monoclinic La2NiO3F2 (space group C2/c, No. 15)
functional: r²SCAN+U
theoretical density: 6.52 g/cm³

orthorhombic SnSi23O48 (space group Cmmm, No. 65)
functional: r2SCAN
theoretical density: 4.44 g/cm³
formation energy ΔEcp relative to the most competing phases: 165 meV atom⁻¹
energy of cohesion: 6.24 eV/atom

monoclinic Ni(NO3)2 (space group C2/c, No. 15)
functional: r²SCAN+U+rVV10
theoretical density: 2.60 g/cm³
formation energy ΔEcp relative to the most competing phases: 65 meV atom⁻¹

orthorhombic ZnSiN2 (space group Pna2_1, No. 33)
functional: r2SCAN
theoretical density: 4.91 g/cm³
formation energy ΔEcp relative to the most competing phases: -206 meV atom⁻¹
energy of cohesion: 4.90 eV/atom

Sc2B2Cl (space group P63/mmc)
functional: r2SCAN
theoretical density: 3.73 g/cm³
formation energy ΔEcp relative to the most competing phases: 50 meV atom⁻¹
energy of cohesion: 5.56 eV/atom
DOS at EF: 0.32 per eV per atom

orthorhombic CuGa2Al(NH3)Se5 (space group Pmn2_1, No. 31)
functional: rev-vdW-DF2
theoretical density: 4.33 g/cm³
formation energy ΔEcp relative to the most competing phases: 15 meV atom⁻¹

trigonal Ba7Ca16HgBr48 (space group P31m, No. 157), without spin polarization
functional: r²SCAN0
theoretical density: 3.55 g/cm³

monoclinic BaSrSi3O8 (space group P2_1/c, No. 14)
functional: r2SCAN
theoretical density: 3.66 g/cm³
formation energy ΔEcp relative to the most competing phases: 50 meV atom⁻¹
energy of cohesion: 6.28 eV/atom